Simulation summary

Within DFT (PBEsol), the (010) surface of AuGaO3 (space group Cc) (6.3 Å film) is found to have an ionization energy of 6.53 eV.

Within rev-vdW-DF2, Cl substituting for Se in WMoSeSTe2 (space group P3m1) (1 in 4) is found to have a lattice constant a of 3.365 Å, a lattice constant c of 13.29 Å, a mean distance from the doped site to its 3 nearest neighbours of 2.508 Å and a change in volume per atom of -1.251 %.

Within DFT-LDA, the neutral Te self-interstitial in trigonal Cd2Sb2Te5 (space group P-3m1, trigonal) (36-atom supercell, elemental reference states) (remark: doubtful: it includes the strain energy of another functional's geometry) is found to have a formation energy of 1.75 eV.

The neutral Se vacancy (site 3 of 3) in monoclinic Pt4S3Se3Te2 (space group Pm, monoclinic) (24 atoms per supercell) was studied in vdW-DF-cx, where its density of states within about 0.4 eV of the Fermi level equals 0.289 states/eV per atom.

Within PET-OMAD-S (machine-learned potential), Sc2ZnS4 (space group Fd-3m) is found to have a volume of 20.1 Å³ per atom.

Within HSE06@PBE, cubic CsSnF3 (cesium tin fluoride) (space group Pm-3m, cubic) is found to have a calculated band gap of 2.23 eV.

The (001) surface plane of orthorhombic CdSb (cadmium antimonide) (space group Pbca, orthorhombic) (slab thickness = 13.1 Å) was studied in DFT (PBE), where its surface energy equals 0.24 J/m².

cubic Mn3Ge (space group Pm-3m, cubic) was studied in DFT (PBEsol), where its density of states within about 0.2 eV of the Fermi level equals 1.109 states/eV per atom, its mean Fermi velocity equals 1.899 10⁵ m/s, its spin polarisation near the Fermi level equals 62.28 % and its largest spin moment on one atom equals 1.669 μB. Measurements on Mn3Ge (D0_19, P63/mmc) find an ordered moment of 2.4 μB (for Mn, 77 K, composition Mn3.4Ge).

The (110) surface of SrCaTe2 (space group P4/mmm) (19.4 Å film) was studied in HSE06@PBE, where its ionization energy equals 4.99 eV.

Within DFT (PBE), TiSi (space group Cmmm) is found to have a volume of 14.6 Å³ per atom.

Within DFT (PBE), tetragonal Hf2SnGeSi4O16 (space group P-4m2, tetragonal) is found to have an electron effective mass of 0.46 electron masses.

rhombohedral ordered In0.2Ga0.8P (space group R3m, rhombohedral) was studied in DFT (PBEsol), where its formation energy equals -0.34 eV per atom.

Within DFT (PBEsol), the (001) surface of pyrite-type PtSb2 (space group Pa-3) (9.7 Å film) is found to have a surface energy of 0.91 J/m².

The neutral Y self-interstitial in tetragonal NaYAsBr (space group P4/mmm, tetragonal) (32 atoms per supercell) was studied in DFT (PBEsol), where its density of states within about 0.4 eV of the Fermi level equals 0.201 states/eV per atom.

The (001) surface plane of α-cristobalite silica (slab thickness = 8.8 Å) was studied in r2SCAN meta-GGA, where its electron affinity equals 4.29 eV. Measurements on SiO2 (amorphous) find an electron affinity of 0.9 eV (300 K, approximate).

Within PBE+rVV10L, cubic MoNiSi (space group F-43m, cubic) (remark: doubtful: it includes the strain energy of another functional's geometry) is found to have a formation energy of 0.03 eV per atom.